First-principles data

Task: estimate the DFT-PBE result for SnSiO4 (No. 65).
Answer: lowest zone-centre optic mode frequency (negative when imaginary) 142.1 cm^-1 and average electronic part of the relative permittivity 4.198

Q: What does PET-OMAD-S+D3(BJ) (machine-learned potential) give for wurtzite InP (No. 186) (+1% biaxial strain in the (0001) plane)?
A: The lowest zone-centre optic mode frequency (negative when imaginary) is 50.61 cm^-1.